compound & space group & system & functional & valence band maximum below the vacuum level [eV] \\
\hline
Ni5 O8 (110) & C2/m & outermost layer O, subsurface Ni, from the bulk band edges & HSE06 & 5.79 \\
TiSn7O16 & Immm & (110) surface, ending in 4 O over 4 Sn, from the bulk band edges & r2SCAN & 8.36 \\
Ba1 O5 Sr2 Ti1 (012) & Immm & outermost layer Sr, subsurface BaTiO$_{5}$, from the bulk band edges & HSE06 & 5.10 \\
Cs(C$_{2}$HO$_{4}$)(C$_{2}$H$_{2}$O$_{4}$)·2H$_{2}$O ($\bar{1}$21) & P$\bar{1}$ & outermost layer O, subsurface O and H, from the bulk band edges & r2SCAN+rVV10 & 6.92 \\
Sr2Ni(SeO3)3 & P-1 & (010) surface, ending in O over SrSe, from the bulk band edges & HSE06 & 5.96 \\
Ge3 Se2 Te1 (11$\bar{2}$0) & P3m1 & outermost layer Ge3 Se2 Te1, subsurface Ge3 Se2 Te1, from the bulk band edges & HSE06 & 4.74 \\
barium tungsten oxide-II (010) & - & outermost layer a half-occupied layer of O, subsurface a half-occupied layer of O, O, O, BaW, a half-occupied layer of O and O, from the bulk band edges & HSE06 & 7.56 \\
HgCd4Se5 & R3m & (11-20) surface, ending in HgCd4Se5 over HgCd4Se5, from the bulk band edges & HSE06 & 6.05 \\